DFT results

When VLuO4 (I41/amd) is measured, the thermal conductivity is 7.5 W/(m K) (single crystal, along a, undoped, approximate literature average) and the thermal conductivity is 8 W/(m K) (single crystal, along c, undoped, approximate literature average). When VLuO4 (zircon type, I41/amd) is measured, the thermal conductivity is 7.96 W/(m K) (along a). r²SCAN predicts that scheelite VLuO4 has a lowest optical phonon at the zone centre (negative if imaginary) of 113.8 cm⁻¹, a mean lattice thermal conductivity at 300 K of 6.189 W/(m K), a lattice thermal conductivity across the c axis at 300 K of 6.625 W/(m K), a lattice thermal conductivity along the c axis at 300 K of 5.318 W/(m K) and a mean lattice thermal conductivity at 300 K with a single isotope of each element of 6.192 W/(m K). LDA predicts that ordered GaTe0.5S0.5 in P6_3mc (at 4 GPa) has a lowest optical phonon at the zone centre (negative if imaginary) of 29.72 cm⁻¹. HSE gives TaCoNiCu in Pmmm (on the lattice of TaRuNiCu) (remark: doubtful) a lowest optical phonon at the zone centre (negative if imaginary) of 78.20 cm⁻¹. GGA-PBEsol predicts that NiW2Ta3 in P4/mmm has a lowest optical phonon at the zone centre (negative if imaginary) of 70.42 cm⁻¹. r²SCAN predicts that CaRb2Cl2Br2 in I4/mmm has a lowest optical phonon at the zone centre (negative if imaginary) of 39.67 cm⁻¹, a mean electronic relative permittivity of 2.525, a long-wavelength refractive index (mean over directions) of 1.589 and a birefringence (extraordinary less ordinary index) of 0.016. PET-OMat-S (machine-learned potential) gives MoAs in P6_3/mmc a lowest optical phonon at the zone centre (negative if imaginary) of 97.53 cm⁻¹. Experimentally, unstrained TiO2 (anatase, I41/amd) has an electronic permittivity of 6.25 (at 600 nm) and a refractive index of 2.5 (rounded value). r²SCAN gives anatase TiO2 in I41/amd (+1.5% uniaxial strain along [100], other dimensions held) a lowest optical phonon at the zone centre (negative if imaginary) of 105.0 cm⁻¹, a mean electronic relative permittivity of 6.032 and a long-wavelength refractive index (mean over directions) of 2.456. r²SCAN predicts that AlZr3C in Pm-3m (on the lattice of Ti3AlC) has a lowest optical phonon at the zone centre (negative if imaginary) of 203.5 cm⁻¹.